crystal & symmetry & system & functional & remark & result \\
\hline
Ag4CdHgSn2S4Se4 & P1 & - & PET-MAD-S 1.6 (machine-learned potential) & - & atomic volume 26 Å3/atom \\
MoW$_3$Ge$_2$Si$_6$ & Pm, monoclinic & neutral silicon-site vacancy (next to 2 Ge, 3 Si and 5 W), 24-atom simulation cell, with respect to the elemental phases & PET-OMAD-S (machine-learned potential) & - & defect formation energy 2.2 eV \\
Ag4Cu3Al & R3m & - & SG4 & doubtful: it includes the strain energy of another functional's geometry & formation energy per atom 0.0 eV per atom \\
Mo$_4$W$_4$Ta & I4/mmm, tetragonal & (100) facet, 4.7 Å thick layer & hybrid DFT (HSE06) & - & calculated energy gap 0.0 eV \\
Mn$_6$B$_2$Si & Immm, orthorhombic & neutral silicon-site vacancy (10-fold site), 36-site supercell & r2SCAN+rVV10 & - & electronic density of states near the Fermi level (within about 0.4 eV) 0.706 states/eV per atom; spin polarization ratio near the Fermi energy 21.45 %; total spin moment m$_s$ of the cell 41.84 μB; max. atomic spin moment m$_s$ 2.335 μB \\
Y$_2$CaTe$_3$ & - & slab cut parallel to the (010) plane, t ≈ 9 Å, outermost Ca atoms replaced with Sr & rMS-RPBEl & - & electronic density of states near the Fermi level (within about 0.2 eV) 0.442 states/eV per atom \\
In$_3$Ti$_5$ & P6$_3$/mcm, hexagonal & lead-on-indium substitution, sublattice concentration 1/12 & r2SCAN+SOC & doubtful: it includes the strain energy of another functional's geometry & substitution energy E$_{sub}$ -0.2 eV \\
Cu5In & P-62m & - & HISS & - & calculated energy gap 0.0 eV \\
IrPt4Pd3 & C2/m & Ag substituting for Pd (next to 4 Pd and 8 Pt), 1 in 12 & DFT-PBEsol & - & electronic density of states near the Fermi level (within about 0.4 eV) 1.408 states/eV per atom \\
InGaSe2 & Pmm2 & sheet, 1 layer & vdW-DF2 & - & EA 5.3 eV \\
ZrLaSbO$_6$ & P312, trigonal & nitrogen-on-oxygen substitution, 16.7% N-doped & DFT (r2SCAN) & - & total spin moment m$_s$ of the cell 1 μB; max. atomic spin moment m$_s$ 0.725 μB \\
Mo$_3$RbS$_3$ & P6$_3$/m, hexagonal & cesium-on-rubidium substitution, sublattice concentration 1/4 & AM05 & doubtful: it includes the strain energy of another functional's geometry & substitution energy E$_{sub}$ -0.1 eV \\
Ni3CuAl2 & Cmmm & - & hybrid DFT (HSE06) & - & electronic density of states near the Fermi level (within about 0.2 eV) 0.304 states/eV per atom \\
CaB$_2$NbO$_6$ & R$\bar{3}$, rhombohedral & neutral boron-site vacancy, 40-atom simulation cell, with respect to the elemental phases & SevenNet-l3i5 (machine-learned potential) & - & defect formation energy 0.4 eV \\
ZnGaInO$_4$ & R3m, rhombohedral & mercury-on-indium substitution, sublattice concentration 1/4 & DFT-PBEsol & - & total spin moment m$_s$ of the cell 1 μB; max. atomic spin moment m$_s$ 0.186 μB \\
Ta$_3$HfC$_2$ & P$\bar{3}$m1, trigonal & - & SCAN+rVV10 & - & electronic density of states near the Fermi level (within about 0.4 eV) 0.495 states/eV per atom \\